Q: What does LDA give for orthorhombic Sb (space group Cmce, #64)?
A: The density of states within about 0.4 eV of the Fermi energy is 0.266 states/eV per atom and the maximum zone-centre vibrational frequency of the computational cell is 156.1 cm⁻¹.

Q: What does vdW-DF-cx give for ZrTiNb4Si12 (space group P2)?
A: The density of states within about 0.4 eV of the Fermi energy is 0.275 states/eV per atom.

Q: What does PBE+D3(BJ) give for orthorhombic Cu₃LaBa₂O₇ (space group Pmmm, #47) (remark: doubtful)?
A: The density of states within about 0.4 eV of the Fermi energy is 0.352 states/eV per atom.

Q: What does GGA-PBEsol give for tetragonal Ga₅Mo₂ (space group P4/mbm, #127) (under +1.8% shear between [100] and [001])?
A: The density of states within about 0.4 eV of the Fermi energy is 0.471 states/eV per atom, the strain energy is 0.675 meV atom⁻¹ and the stress in shear is 0.779 GPa.

Task: estimate the LDA result for TiMoP (space group Pmn21).
Answer: density of states within about 0.4 eV of the Fermi energy 0.580 states/eV per atom

Q: What does AM05+U give for tetragonal MoLaKO₄ (space group P4/nmm, #129)?
A: The density of states within about 0.4 eV of the Fermi energy is 0.343 states/eV per atom, the spin polarization near the Fermi level is 83.30 % and the largest local magnetic moment (spin contribution) is 1.595 Bohr magnetons.

Q: What does GGA-PBEsol give for orthorhombic TiWO₄ (space group Pmn2₁, #31) (at p = 2 GPa)?
A: The density of states within about 0.4 eV of the Fermi energy is 0.425 states/eV per atom.

Task: estimate the LDA result for CaNi4O8 (space group R-3m) (-1.2% biaxial strain in the (0001) plane) (remark: doubtful).
Answer: density of states within about 0.4 eV of the Fermi energy 0.526 states/eV per atom and spin polarization near the Fermi level 33.00 %

Q: What does GGA-PBE give for RuCo2Pd (space group P4/mmm) (remark: doubtful)?
A: The density of states within about 0.4 eV of the Fermi energy is 1.495 states/eV per atom and the largest local magnetic moment (spin contribution) is 1.401 Bohr magnetons.

Q: What does r2SCAN+D4 give for hexagonal AlB₂N₃ (space group P6̄m2, #187)?
A: The density of states within about 0.4 eV of the Fermi energy is 0.069 states/eV per atom.

Task: estimate the GFN1-xTB (tight binding) result for rhombohedral Si₇C₆Ge (space group R3m, #160) (at p = 1.5 GPa).
Answer: density of states within about 0.4 eV of the Fermi energy 0.171 states/eV per atom

Q: What does optB88-vdW give for tetragonal Sn₃Cd₃Zn₂O₈ (space group P4mm, #99)?
A: The density of states within about 0.4 eV of the Fermi energy is 0.196 states/eV per atom.

Q: What does GFN1-xTB (tight binding) give for monoclinic Ge₇C (space group C2/m, #12) ((001)-plane biaxial strain: +2.25%)?
A: The density of states within about 0.4 eV of the Fermi energy is 0.119 states/eV per atom, the strain energy is 9.429 meV atom⁻¹ and the average in-plane normal stress (+ tensile, − compressive) is 3.006 GPa.

Task: estimate the GGA-PBE result for hexagonal Al₉Co₂Eu (space group P6/mmm, #191) (remark: doubtful).
Answer: density of states within about 0.4 eV of the Fermi energy 0.491 states/eV per atom and spin polarization near the Fermi level 55.74 %

Task: estimate the r2SCAN+SOC result for monoclinic Ga₅BN₃P₃ (space group Cm, #8).
Answer: density of states within about 0.4 eV of the Fermi energy 0.030 states/eV per atom

Task: estimate the GGA-PBEsol result for HfTiNbN3 (space group P-3m1) (P-3m1 order with 33% unlike pairs).
Answer: density of states within about 0.4 eV of the Fermi energy 0.397 states/eV per atom and energy relative to the P3m1 ordering 0.602 meV atom⁻¹

Q: What does r²SCAN give for cubic Cr₄InAuTe₈ (space group F4̄3m, #216)?
A: The density of states within about 0.4 eV of the Fermi energy is 0.155 states/eV per atom, the spin polarization near the Fermi level is 44.63 % and the largest local magnetic moment (spin contribution) is 3.076 Bohr magnetons.

Task: estimate the WC result for Zn2TaNb3Ge4Sb2 (space group I4mm).
Answer: density of states within about 0.4 eV of the Fermi energy 0.605 states/eV per atom

Task: estimate the r²SCAN result for Li2Mn3GaO8 (space group R-3m) (at 12 GPa).
Answer: density of states within about 0.4 eV of the Fermi energy 0.172 states/eV per atom, spin polarization near the Fermi level -92.08 % and largest local magnetic moment (spin contribution) 2.528 Bohr magnetons

Q: What does r²SCAN give for triclinic NbHfN₂ (space group P1̄, #2)?
A: The density of states within about 0.4 eV of the Fermi energy is 0.229 states/eV per atom.

Task: estimate the GGA-PBEsol result for TaVN2 (space group P3m1).
Answer: density of states within about 0.4 eV of the Fermi energy 0.548 states/eV per atom

Task: estimate the GGA-PBEsol result for monoclinic Ti₈CN₃ (space group P2/m, #10) (+4.5% [010] uniaxial strain, lateral dimensions fixed).
Answer: density of states within about 0.4 eV of the Fermi energy 0.592 states/eV per atom, strain energy 30.40 meV atom⁻¹ and uniaxial stress (tension positive) 16.95 GPa

Q: What does GGA-PBE give for monoclinic Al₃In₂CuO₈ (space group Cm, #8) ((001)-plane biaxial strain: +1.6%)?
A: The density of states within about 0.4 eV of the Fermi energy is 0.115 states/eV per atom, the spin polarization near the Fermi level is -23.98 %, the largest local magnetic moment (spin contribution) is 0.100 Bohr magnetons, the strain energy is 4.187 meV atom⁻¹ and the average in-plane normal stress (+ tensile, − compressive) is 3.812 GPa.

Task: estimate the rev-vdW-DF2 result for Si3C2Ge (space group P3m1) (at 1.5 GPa).
Answer: density of states within about 0.4 eV of the Fermi energy 0.220 states/eV per atom